Simulation summary

amorphous InGaZnO4 of low density (5.24 g/cm³), O atom (bonded to 1 In, 1 Ga and 1 Zn; 3.08 Å from the defect) at an O vacancy holding one H (charge -1; as H on metal; the missing O was bonded to 1 Ga and 2 Zn; nearest metals Zn at 1.6 Å, Ga at 1.7 Å, Zn at 2.1 Å, Zn at 2.8 Å and Zn at 3.7 Å)
functional: HSE06 on r²SCAN geometries
remark: such values missed their lab check; a learned potential made the glass; it may ionize in a larger cell; metals trap two of the electrons, and in HSE06 such forms are almost never as stable as charge +1
C_Q(¹⁷O): 4.58 MHz

a-In–Ga–Zn–O with cation ratio In:Ga:Zn = 10:1:1, O atom (bonded to 4 In; 2.65 Å from the defect) at interstitial H (charge -1; as a hydroxyl; nearest metals Ga at 2.4 Å, In at 2.4 Å, Zn at 2.6 Å, In at 2.8 Å and In at 3.1 Å)
functional: LAK on r²SCAN geometries
remark: such values missed their lab check; a learned potential made the glass; metals trap two of the electrons, and in HSE06 such forms are almost never as stable as charge +1; includes a lasting rearrangement of the glass
C_Q(¹⁷O): -2.99 MHz

a-In–Ga–Zn–O with cation ratio In:Ga:Zn = 2:1:1, O atom (bonded to 1 In, 2 Ga and 1 Zn at 1.90 to 2.27 Å), quenched structure 7, no defects
functional: HSE06 on r²SCAN geometries
remark: such values missed their lab check; a learned potential made the glass
C_Q(¹⁷O): 4.45 MHz

amorphous In-Ga-Zn oxide (In:Ga:Zn = 1:4:1), O atom (bonded to 1 In and 2 Ga; 2.96 Å from the defect) at an O vacancy (charge 0; the missing O was bonded to 3 Ga; nearest metals Ga at 1.4 Å, Ga at 1.6 Å, Ga at 2.1 Å, Ga at 2.8 Å and Ga at 3.4 Å)
functional: HSE06 on r²SCAN geometries
remark: such values missed their lab check; a learned potential made the glass
C_Q(¹⁷O): 6.07 MHz

amorphous Ga2O3, O atom (bonded to 3 Ga at 1.81 to 1.90 Å) (the higher in coupling of 2 such), defect-free, quenched sample 1
functional: r²SCAN with semicore states
remark: such values missed their lab check; a learned potential made the glass
C_Q(¹⁷O): 6.11 MHz

amorphous In-Ga-Zn oxide (In:Ga:Zn = 3:2:1), O atom (bonded to 2 In and 1 Ga; 3.30 Å from the defect) at an O vacancy (charge +2; the missing O was bonded to 3 In and 1 Ga; nearest metals In at 2.1 Å, In at 2.5 Å, In at 2.5 Å, Ga at 2.8 Å and Ga at 3.7 Å)
functional: DFT (r2SCAN)
remark: such values missed their lab check; a learned potential made the glass
C_Q(¹⁷O): 6.14 MHz
EFG asymmetry parameter η: 0.47

amorphous GaZnO_x (Ga/Zn = 5/1), O atom (bonded to 3 Ga; 3.15 Å from the defect) at an O vacancy (charge 0; the missing O was bonded to 3 Ga; nearest metals Ga at 1.4 Å, Ga at 1.5 Å, Ga at 2.1 Å, Ga at 3.2 Å and Ga at 3.3 Å)
functional: LAK on r²SCAN geometries
remark: such values missed their lab check; a learned potential made the glass
C_Q(¹⁷O): 4.45 MHz

amorphous In-Ga oxide (In:Ga = 3:1), O atom (bonded to 2 In and 1 Ga at 1.83 to 2.19 Å), defect-free, quenched sample 1
functional: LAK on r²SCAN geometries
remark: such values missed their lab check; a learned potential made the glass
C_Q(¹⁷O): 4.61 MHz

amorphous In-Ga-Zn oxide (In:Ga:Zn = 1:3:2), O atom (bonded to 2 Ga and 2 Zn; 2.76 Å from the defect) at an O vacancy holding one H (charge +1; as H on metal; the missing O was bonded to 1 In and 2 Ga; nearest metals Ga at 1.8 Å, In at 2.1 Å, Ga at 2.8 Å, Ga at 3.2 Å and Ga at 3.2 Å)
functional: LAK on r²SCAN geometries
remark: such values missed their lab check; a learned potential made the glass
C_Q(¹⁷O): -2.19 MHz

amorphous InGaO_x (In/Ga = 1/5), O atom (bonded to 3 Ga; 2.70 Å from the defect) at an O vacancy holding one H (charge -1; as H on metal; the missing O was bonded to 3 Ga; nearest metals Ga at 1.6 Å, In at 1.8 Å, Ga at 2.1 Å, Ga at 3.1 Å and Ga at 3.4 Å)
functional: LAK on r²SCAN geometries
remark: such values missed their lab check; a learned potential made the glass; metals trap two of the electrons, and in HSE06 such forms are almost never as stable as charge +1
C_Q(¹⁷O): 4.34 MHz

a-In–Ga–Zn–O with cation ratio In:Ga:Zn = 1:2:1, O atom (bonded to 1 In and 2 Zn; 2.92 Å from the defect) at an O vacancy holding one H (charge -1; as H on metal; the missing O was bonded to 1 Ga and 3 Zn; nearest metals Zn at 1.7 Å, Zn at 1.8 Å, Zn at 2.3 Å, Ga at 2.8 Å and In at 3.5 Å)
functional: LAK on r²SCAN geometries
remark: such values missed their lab check; a learned potential made the glass; metals trap two of the electrons, and in HSE06 such forms are almost never as stable as charge +1
C_Q(¹⁷O): 3.70 MHz

a-In–Ga–Zn–O with cation ratio In:Ga:Zn = 1:1:2, O atom (bonded to 2 In and 2 Zn; 3.05 Å from the defect) at an O vacancy (charge 0; the missing O was bonded to 1 Ga and 3 Zn; nearest metals Ga at 1.4 Å, Zn at 1.7 Å, Zn at 2.0 Å, Zn at 2.2 Å and In at 2.9 Å)
functional: HSE06 on r²SCAN geometries
remark: such values missed their lab check; a learned potential made the glass
C_Q(¹⁷O): 1.93 MHz

a-In–Ga–Zn–O with cation ratio In:Ga:Zn = 5:1:3, O atom (bonded to 3 In at 2.06 to 2.08 Å), quenched structure 3, no defects
functional: r²SCAN with semicore states
remark: such values missed their lab check; a learned potential made the glass
C_Q(¹⁷O): 4.72 MHz

a-In–Ga–Zn–O with cation ratio In:Ga:Zn = 1:1:4, O atom (bonded to 1 In and 3 Zn; 2.54 Å from the defect) at interstitial H (charge -1; as H on metal; nearest metals Zn at 1.7 Å, In at 2.0 Å, Zn at 2.4 Å, Zn at 3.1 Å and Ga at 3.3 Å)
functional: LAK on r²SCAN geometries
remark: such values missed their lab check; a learned potential made the glass; usually not the lowest form at this charge
C_Q(¹⁷O): 2.36 MHz

a-In–Ga–Zn–O with cation ratio In:Ga:Zn = 3:1:1, O atom (bonded to 2 In and 1 Zn at 1.88 to 2.09 Å), quenched structure 2, no defects
functional: HSE06 on r²SCAN geometries
remark: such values missed their lab check; a learned potential made the glass
C_Q(¹⁷O): 5.78 MHz

amorphous form of In2O3, O atom (bonded to 4 In at 2.12 to 2.26 Å), quenched structure 1, no defects
functional: r²SCAN with semicore states
remark: such values missed their lab check; a learned potential made the glass
C_Q(¹⁷O): 3.97 MHz

a-In–Ga–Zn–O with cation ratio In:Ga:Zn = 2:3:1, O atom (bonded to 1 In and 2 Ga; 2.86 Å from the defect) at an O vacancy holding two H (charge +2; as one H on metal and a hydroxyl; the missing O was bonded to 2 In, 1 Ga and 1 Zn; nearest metals Ga at 1.8 Å, In at 2.2 Å, Zn at 2.5 Å, In at 2.5 Å and In at 3.6 Å)
functional: LAK on r²SCAN geometries
remark: such values missed their lab check; a learned potential made the glass
C_Q(¹⁷O): 4.14 MHz

a-In–Ga–Zn–O with cation ratio In:Ga:Zn = 1:3:6, O atom (bonded to 2 In and 2 Zn; 2.91 Å from the defect) at interstitial H (charge -1; as H on metal; nearest metals Zn at 1.7 Å, In at 1.9 Å, Zn at 2.8 Å, Zn at 2.9 Å and Zn at 3.2 Å)
functional: LAK on r²SCAN geometries
remark: such values missed their lab check; a learned potential made the glass; usually not the lowest form at this charge
C_Q(¹⁷O): 2.26 MHz

a-In–Ga–Zn–O with cation ratio In:Ga:Zn = 2:1:2, O atom (bonded to 2 In, 1 Ga and 1 Zn at 1.88 to 2.23 Å), quenched structure 1, no defects
functional: r²SCAN with semicore states
remark: such values missed their lab check; a learned potential made the glass; the sign means little, as η is near 1
C_Q(¹⁷O): 2.95 MHz

a-In–Ga–Zn–O with cation ratio In:Ga:Zn = 5:1:6, O atom (neighbours Zn at 1.98 Å (which has 4 O), Zn at 1.98 Å (4 O), Zn at 2.04 Å (4 O), In at 2.09 Å (5 O); 3.14 Å from the defect) at an O vacancy holding one H (charge +1; as H on metal; the missing O was bonded to 1 In, 1 Ga and 1 Zn; nearest metals Zn at 1.8 Å, Ga at 2.0 Å, In at 2.7 Å, Zn at 3.3 Å and Zn at 3.4 Å)
functional: HSE06 on r²SCAN geometries
remark: such values missed their lab check; a learned potential made the glass
C_Q(¹⁷O): 2.34 MHz
EFG asymmetry parameter η: 0.70

a-In–Ga–Zn–O with cation ratio In:Ga:Zn = 4:2:3, O atom (neighbours Ga at 1.81 Å (which has 4 O), Zn at 1.92 Å (4 O), In at 2.23 Å (5 O); 3.45 Å from the defect) at an O vacancy (charge 0; the missing O was bonded to 2 In and 2 Zn; nearest metals In at 1.7 Å, In at 2.2 Å, Zn at 2.2 Å, Zn at 2.6 Å and In at 3.4 Å)
functional: DFT (r2SCAN)
remark: such values missed their lab check; a learned potential made the glass
C_Q(¹⁷O): 5.13 MHz
EFG asymmetry parameter η: 0.15

amorphous InGaO_x (In/Ga = 1/1), O atom (bonded to 2 In and 1 Ga; 2.93 Å from the defect) at interstitial H (charge -1; as a hydroxyl; nearest metals Ga at 2.3 Å, In at 2.5 Å, In at 2.7 Å, In at 2.7 Å and In at 2.9 Å)
functional: LAK on r²SCAN geometries
remark: such values missed their lab check; a learned potential made the glass; metals trap two of the electrons, and in HSE06 such forms are almost never as stable as charge +1
C_Q(¹⁷O): 5.32 MHz

amorphous In-Ga-Zn oxide (In:Ga:Zn = 4:1:1), O atom (bonded to 3 In and 1 Zn at 1.97 to 2.43 Å), defect-free, quenched sample 1
functional: LAK on r²SCAN geometries
remark: such values missed their lab check; a learned potential made the glass
C_Q(¹⁷O): 1.44 MHz

amorphous InZnO_x (In/Zn = 1/3), O atom (bonded to 2 In and 2 Zn; 2.68 Å from the defect) at interstitial H (charge -1; as H on metal; nearest metals Zn at 1.6 Å, Zn at 1.8 Å, In at 2.2 Å, Zn at 2.6 Å and Zn at 3.4 Å)
functional: LAK on r²SCAN geometries
remark: such values missed their lab check; a learned potential made the glass; usually not the lowest form at this charge; includes a lasting rearrangement of the glass
C_Q(¹⁷O): 2.63 MHz

amorphous InZnO_x (In/Zn = 2/1), O atom (bonded to 4 In; 3.32 Å from the defect) at an O vacancy holding two H (charge +2; as one H on metal and a hydroxyl; the missing O was bonded to 2 In and 2 Zn; nearest metals In at 2.0 Å, Zn at 2.1 Å, In at 2.7 Å, Zn at 3.3 Å and Zn at 3.4 Å)
functional: DFT (r2SCAN)
remark: such values missed their lab check; a learned potential made the glass
C_Q(¹⁷O): -2.35 MHz
EFG asymmetry parameter η: 0.44

amorphous InZnO_x (In/Zn = 5/1), O atom (bonded to 2 In and 2 Zn; 3.38 Å from the defect) at interstitial H (charge -1; as a hydroxyl; nearest metals Zn at 2.1 Å, In at 2.5 Å, In at 2.5 Å, In at 2.6 Å and In at 3.2 Å)
functional: HSE06 on r²SCAN geometries
remark: such values missed their lab check; a learned potential made the glass; it may ionize in a larger cell; metals trap two of the electrons, and in HSE06 such forms are almost never as stable as charge +1
C_Q(¹⁷O): -2.45 MHz